First-principles data

crystal  symmetry  method  result  experiment
rhombohedral BiGaO₃  R3c, #161  r2SCAN  high-frequency dielectric constant ε_∞ 5.52; lowest optical phonon frequency at Γ 81 cm⁻¹; highest Γ-point phonon frequency including LO–TO splitting 690 cm⁻¹  -
PbFCl-type CaBrF  P4/nmm, #129  r2SCAN  high-frequency dielectric constant ε_∞ 3.10  -
cubic perovskite CsPbI₃  -  r2SCAN  high-frequency dielectric constant ε_∞ 5.39  -
ferroelectric LiNbO₃  -  r2SCAN  high-frequency dielectric constant ε_∞ 4.90; lowest optical phonon frequency 156 cm⁻¹; highest Γ-point phonon frequency including LO–TO splitting 889 cm⁻¹; polar coupling factor 1/ε(∞) − 1/ε(0) 0.175  electronic permittivity 4.5 (single crystal, at 1060 nm, square of refractive index at 1.06 um)
monoclinic RhSbAs  P2₁/c, #14  r2SCAN  high-frequency dielectric constant ε_∞ 25.95; lowest optical phonon frequency at Γ 86 cm⁻¹; frequency of the highest phonon mode 282 cm⁻¹  -
orthorhombic NiSiSe  Pca2₁, #29  r2SCAN  high-frequency dielectric constant ε_∞ 24.05; lowest optical phonon frequency 130 cm⁻¹; highest Γ-point phonon frequency including LO–TO splitting 413 cm⁻¹; largest principal refractive index 4.91; average transverse effective charge of nickel -2.78 e  -
Mg3Al2Si6O18  Cccm  r2SCAN  high-frequency dielectric constant ε_∞ 2.34; lowest optical phonon frequency at Γ 75 cm⁻¹; highest Γ-point phonon frequency including LO–TO splitting 1228 cm⁻¹  -
Cs2GeF6  Fm-3m  r2SCAN  high-frequency dielectric constant ε_∞ 2.01; lowest optical phonon frequency at Γ 64 cm⁻¹; highest Γ-point phonon frequency including LO–TO splitting 618 cm⁻¹  -
Rb2LiRhBr6  P-3m1  r2SCAN  high-frequency dielectric constant ε_∞ 3.61  -
wurtzite-stannite Cu₂MgSiS₄  -  r2SCAN  high-frequency dielectric constant ε_∞ 6.02; lowest optical phonon frequency at Γ 62 cm⁻¹; highest Γ-point phonon frequency including LO–TO splitting 547 cm⁻¹; average frequency ω_avg of the polar lattice vibrations 310 cm⁻¹  -
monoclinic PbGeBr₂Cl₂  Pm, #6  r2SCAN  high-frequency dielectric constant ε_∞ 4.17  -
rhombohedral Ba₄Ti₃GeO₁₂  R3m, #160  r2SCAN  high-frequency dielectric constant ε_∞ 5.31; lowest optical phonon frequency at Γ 80 cm⁻¹; highest Γ-point phonon frequency including LO–TO splitting 747 cm⁻¹; average frequency ω_avg of the polar lattice vibrations 114 cm⁻¹  -
tetragonal FrLaO₂  I4̄2d, #122  HSE06  high-frequency dielectric constant ε_∞ 3.17; lowest optical phonon frequency 46 cm⁻¹; frequency of the highest phonon mode 616 cm⁻¹  -
scheelite-type NaTcO₄  -  r2SCAN  high-frequency dielectric constant ε_∞ 3.05; lowest optical phonon frequency 100 cm⁻¹; highest Γ-point phonon frequency including LO–TO splitting 966 cm⁻¹; vibrational frequency of sodium moving in phase with its own copies 142 cm⁻¹  -
rhombohedral LiAsTe₂  R3̄m, #166  r2SCAN  high-frequency dielectric constant ε_∞ 20.28  -
hexagonal KPb₂SbTe₄  P6₃/mmc, #194  r2SCAN  high-frequency dielectric constant ε_∞ 15.77  -